We ran PBEsol on AgLaLi$_{2}$P$_{2}$ (space group P$\bar{3}$m1, No. 164) (remark: without LO-TO splitting) and found that its top optical phonon is 429 cm-1.

When BiCsF$_{6}$Zn (space group P312, No. 149) is calculated with PET-MAD-S 1.6 (machine-learned potential) (remark: without LO-TO splitting), the top optical phonon is 432 cm-1.

We ran PBEsol+D3(BJ) on Cd$_{2}$HgSSe$_{2}$ (space group P3m1, No. 156) (remark: without LO-TO splitting) and found that its top optical phonon is 275 cm-1.

We ran r2SCAN+rVV10 on HfPt$_{2}$Se$_{4}$Te$_{2}$ (space group P$\bar{3}$m1, No. 164) (remark: without LO-TO splitting) and found that its top optical phonon is 218 cm-1.

When Rh3Ir (space group Pm-3m) (+3% uniaxial strain along [001], other dimensions held) is calculated with PBEsol (remark: without LO-TO splitting), the top optical phonon is 218 cm-1.

We ran PBEsol on Br$_{2}$HgI$_{2}$Ti$_{2}$ (space group C2/m, No. 12) (remark: without LO-TO splitting) and found that its top optical phonon is 302 cm-1.

We ran r2SCAN on MnTi$_{3}$ (space group Immm, No. 71) (at 4.5 GPa) (remark: without LO-TO splitting) and found that its top optical phonon is 295 cm-1.

We ran r2SCAN on GaPtSc (space group P6$_{3}$/mmc, No. 194) (on the lattice of TiPtGa) (remark: without LO-TO splitting) and found that its top optical phonon is 331 cm-1.

We ran SevenNet-l3i5 (machine-learned potential) on InGa4N5 (space group I-4m2) (remark: without LO-TO splitting) and found that its top optical phonon is 648 cm-1.

We ran PET-OMat-S (machine-learned potential) on AlN$_{3}$P$_{3}$Sb$_{5}$ (space group P3m1, No. 156) (remark: without LO-TO splitting) and found that its top optical phonon is 625 cm-1.

When Ca$_{2}$GaO$_{6}$Pt (space group R$\bar{3}$, No. 148) (at 12 GPa) is calculated with MACE-MPA-0 (machine-learned potential) (remark: without LO-TO splitting), the top optical phonon is 731 cm-1.

When OSc$_{6}$ (space group P$\bar{3}$1m, No. 162) (at 0.5 GPa) is calculated with PBEsol (remark: without LO-TO splitting), the top optical phonon is 380 cm-1.

We ran PET-OMAD-S (machine-learned potential) on YIrAl (space group P-62m) (remark: without LO-TO splitting) and found that its top optical phonon is 320 cm-1.

When TiPt6Pd (space group P4/mmm) (+1% biaxial strain in the (001) plane) is calculated with MACE-MPA-0 (machine-learned potential) (remark: without LO-TO splitting), the top optical phonon is 188 cm-1.

When As$_{4}$In$_{2}$MgSn (space group I$\bar{4}$2m, No. 121) (+1.5% biaxial strain in the (001) plane) is calculated with LDA (remark: without LO-TO splitting), the top optical phonon is 287 cm-1.

When AsClSr$_{2}$ (space group R$\bar{3}$m, No. 166) is calculated with r2SCAN (remark: without LO-TO splitting), the top optical phonon is 168 cm-1.

We ran PBEsol on Ag$_{2}$CdGeSe$_{2}$Te$_{2}$ (space group C2, No. 5) (+1% uniaxial strain along [010], other dimensions held) (remark: without LO-TO splitting) and found that its top optical phonon is 244 cm-1.

When AgF (space group P6$_{3}$/mmc, No. 194) (+2.4% biaxial strain in the (0001) plane) is calculated with PBEsol (remark: without LO-TO splitting), the top optical phonon is 319 cm-1.

When Al$_{3}$AsSb$_{2}$ (space group I$\bar{4}$m2, No. 119) is calculated with PET-OMAD-S+D3(BJ) (machine-learned potential) (remark: without LO-TO splitting), the top optical phonon is 355 cm-1.

We ran PBEsol on AlF$_{9}$Sc$_{2}$ (space group P$\bar{3}$m1, No. 164) (-2.4% biaxial strain in the (0001) plane, other dimensions held) (remark: without LO-TO splitting) and found that its top optical phonon is 745 cm-1.

When Nb2RuNi (space group P4/mmm) (on the lattice of W2RuNi) is calculated with r2SCAN (remark: without LO-TO splitting), the top optical phonon is 303 cm-1.

We ran HSE06+D3(BJ) on HfS$_{6}$Sn$_{2}$ (space group R$\bar{3}$, No. 148) (at 2 GPa) (remark: without LO-TO splitting) and found that its top optical phonon is 352 cm-1.

We ran BEEF-vdW on As$_{4}$BeMgSi$_{2}$ (space group I$\bar{4}$, No. 82) (remark: without LO-TO splitting) and found that its top optical phonon is 464 cm-1.

When GaAl2BAs4 (space group Amm2) is calculated with LDA (remark: without LO-TO splitting), the top optical phonon is 551 cm-1.

When NbW (space group Fd$\bar{3}$m, No. 227) (-3% uniaxial strain along [001]) is calculated with LDA (remark: without LO-TO splitting), the top optical phonon is 266 cm-1.

When As$_{2}$Cs$_{2}$Ga$_{2}$O (space group C2/m, No. 12) is calculated with HSE06 (remark: without LO-TO splitting), the top optical phonon is 649 cm-1.

When C15 Cr$_{2}$Ti (+3% biaxial strain in the (001) plane, other dimensions held) is calculated with PBEsol (remark: without LO-TO splitting), the top optical phonon is 376 cm-1.

We ran PBEsol on ordered Cs$_{0.5}$K$_{0.5}$NaTe (space group P4mm, No. 99) (-1.2% biaxial strain in the (110) plane) (remark: without LO-TO splitting) and found that its top optical phonon is 180 cm-1.

When Pt$_{2}$Ta (space group Cmcm, No. 63) (+1.5% uniaxial strain along [100]) is calculated with HSE06 (remark: without LO-TO splitting), the top optical phonon is 179 cm-1.

When Mg6SiAl (space group P4/mmm) is calculated with PET-MAD-S 1.6 (machine-learned potential) (remark: without LO-TO splitting), the top optical phonon is 287 cm-1.

We ran rVV10 on CoI$_{6}$Pb$_{2}$ (space group C2/m, No. 12) (remark: without LO-TO splitting) and found that its top optical phonon is 147 cm-1.

We ran PBEsol on AgClSSr (space group P4/nmm, No. 129) (+2.4% uniaxial strain along [001], other dimensions held) (remark: without LO-TO splitting) and found that its top optical phonon is 266 cm-1.